Within HSE06, a K-on-Ca substitution (KCa) in CaScAuSe3 (space group P2_1/m, no. 11) (1 in every 4 substituted) is found to have a substitutional energy of 2.0 eV.
An Al-on-Pb substitution (AlPb) in pyrite-type lead dioxide (1 in every 16 substituted) was studied in AM05 (remark: doubtful: it includes the strain energy of another functional's geometry), where its substitutional energy equals -3.0 eV.
Within MACE-MPA-0 (machine-learned potential), an O-on-N substitution (ON) (site 2 of 2) in hexagonal ditantalum nitride (space group P-31m, no. 162) (1 in every 9 substituted) is found to have a substitutional energy of 0.0 eV.
A N-on-O substitution (NO) (4-fold site) in Ni3O8 (space group R-3, no. 148) (1 in every 24 substituted) was studied in PBEsol (remark: not the ground state), where its substitutional energy equals 0.6 eV.
A Li-on-Cu substitution (LiCu) (6-fold site) in Cu4GaP10 (space group R3m, no. 160) (1 in every 8 substituted) was studied in r2SCAN, where its substitutional energy equals -0.6 eV.
A Br-on-Te substitution (BrTe) (site 2 of 5) in WMo3Se3Te5 (space group P1, no. 1) (1 in every 10 substituted) was studied in HSE06 (remark: doubtful: it includes the strain energy of another functional's geometry), where its substitutional energy equals 0.9 eV.
Within LDA+SOC, a Sr-on-Ba substitution (SrBa) in double perovskite Ba2MgUO6 (1 in every 8 substituted) is found to have a substitutional energy of 0.3 eV.
Within PET-MAD-S 1.6+D3(BJ) (machine-learned potential), Pt substituting for Zn (site 2 of 2) in ZnAs2 (space group P21/c) (1 in 8) is found to have a substitutional energy of 0.7 eV.